1. Hf2Se [#194], (10-10) facet, 11.8 Å thick film: r²SCAN+SOC work function Φ 4.0 eV
2. YIrSn [Pnma], (001) surface, 11.9 Å film: HSE (remark: doubtful: it includes the strain energy of another functional's geometry) γ_surf 1.5 J/m²
3. Sn4Zn3CuBa2 [#115]: r²SCAN lattice constant a 4.710 Å, length of lattice vector c 11.28 Å
4. In7N3P3As [#8], Si at the P position (site 1 of 3), 1/6 substitution: MS1 (remark: doubtful: it includes the strain energy of another functional's geometry) substitutional energy 1.8 eV
5. Cu7PdPt4 [#164], Cd at the Cu position (site 1 of 4), x_Cd = 3.57%: HSE12s density of states within about 0.4 eV of the Fermi energy 0.278 states/eV per atom
6. Ta3W2Mo [Cmmm], (010) surface, 6.8 Å film: r²SCAN density of states within about 0.2 eV of the Fermi energy 0.960 states/eV per atom
7. MgLa2Pd2 [P4/mbm]: r²SCAN lattice constant a 7.896 Å, length of lattice vector c 4.023 Å [measured: a = 7.821, c = 4.075 Å (Mo2FeB2 type)]
8. Ti6Na2O13 [#2], Ta at the Ti position (site 2 of 3), 1/12 substitution: GGA-PBEsol (remark: doubtful: it relaxed to a cell whose proportions differ from the given one's by over 8%) calculated largest gap near EF 3.152 eV, calculated E_LUMO − E_HOMO 0.000 eV [measured: undoped Ti6Na2O13 (C2/m): band gap 3.5 eV (powder)]
9. Sc4Pt2Ag [R-3m], (0001) surface, 22.2 Å film: EV93 density of states within about 0.2 eV of the Fermi energy 0.816 states/eV per atom
10. ordered Ge3.5Si1.5C2 [#8]: r²SCAN lattice constant a 6.041 Å, lattice parameter b 3.488 Å, length of lattice vector c 20.94 Å
11. MgAs2O6 [#162], (11-20) facet, 9.6 Å thick film: PBEsol+D3(BJ) (remark: doubtful: it includes the strain energy of another functional's geometry) γ_surf 1.7 J/m²
12. Mo2SrSi2C [#123], P at the C position, 1/4 substitution: r²SCAN substitutional energy 0.2 eV
13. RuCeSi3 [#107], (100) facet, 4.1 Å thick film: GGA-PBEsol density of states within about 0.2 eV of the Fermi energy 1.551 states/eV per atom
14. VMoMnFeAl [R3m]: r²SCAN lattice constant a 4.077 Å, length of lattice vector c 12.95 Å, density 7.606 g/cm^3, avg. NN distance rNN 2.473 Å, minimum nearest-neighbour distance 2.455 Å
15. ε-TaN [#189], Ga at the Ta position (6-fold site), 1/18 substitution: r²SCAN lattice constant a 5.198 Å, length of lattice vector c 2.904 Å, average distance from the impurity site to the 6 nearest atoms 2.158 Å, volume change per atom -0.274 %
16. Ag3Au2La3 [#157], Li at the Au position, 1/6 substitution: HSE (remark: doubtful: it includes the strain energy of another functional's geometry) substitutional energy 1.8 eV